First-principles data

compound	space group	functional	density [g/cm³]	energy above competing phases [meV/atom]	cohesive energy [eV/atom]
Li2Ga2TeSe3	C2	DFT (r2SCAN)	4.32	9	3.31